Calculated properties

InAl4P4As in R3m (-2% uniaxial strain along [1-100]) was studied in DFT (r2SCAN), where its ε_s equals 10.1.

Al4NP2Sb in P-4m2 was studied in PET-MAD-S 1.6 (machine-learned potential), where its volume equals 19.2 A^3/atom.

Within DFT (PBEsol), gallium nitride (GaN) in R3m (on the lattice of AlN) is found to have an ε_s of 9.3. Experiment gives unstrained GaN (P63mc) a static permittivity of 8.9 (300 K).

strontium hexafluorogermanate (SrGeF₆) in R3̄m was studied in GLLB-SC, where its calculated smallest direct gap equals 10.02 eV.

ScGa₂Al₂N₅ in R3m (-0.5% biaxial strain in the (0001) plane) was studied in hybrid DFT (HSE06), where its a-axis lattice constant equals 3.173 angstrom, its lattice parameter c equals 39.46 angstrom, its density equals 4.465 g/cc, its average nearest-neighbor distance ⟨d_NN⟩ equals 1.928 angstrom, its min. N–1NN distance equals 1.884 angstrom and its maximum first-shell N–neighbour separation r_max equals 2.123 angstrom.

Within DFT (PBEsol), MgCu₂SiSe₄ in I4̄2m (remark: without LO-TO splitting) is found to have a top zone-centre optical mode of 403 1/cm.

indium tantalate (InTaO₄) in Cmmm (+3% shear strain between [010] and [100]) was studied in r²SCAN+D3(BJ)-ATM, where its frequency of the lowest Γ-point optical mode (negative values denote imaginary frequencies) equals 29.43 1/cm, its one-third of the trace of the high-frequency dielectric tensor equals 4.591 and its n_∞ (orientational average) equals 2.143.

Within DFT-LDA, MgCdS₂ in R3m is found to have a volume of 22.8 A^3/atom.

Sr₂Fe₂OS₂F₂ in I4/mmm was studied in hybrid DFT (HSE06) (remark: doubtful), where its calculated bandgap equals 1.81 eV.

Within r²SCAN+rVV10, V2Ru3In in P4/mmm is found to have an E_form of -0.31 eV atom⁻¹.

Si₇C in P4̄m2 (at 15 GPa) was studied in GFN1-xTB (tight binding), where its electronic DOS in a window of about ±0.2 eV centered on the Fermi energy equals 0.051 states/eV per atom.

WSnO4 in Pnna (+1.5% biaxial strain in the (001) plane, other dimensions held) was studied in DD-r²SCANH, where its calculated bandgap equals 2.96 eV. Experimentally, unstrained WSnO4 (α (orthorhombic), Pnna) has a band gap of 1.7 eV (indirect, approximate).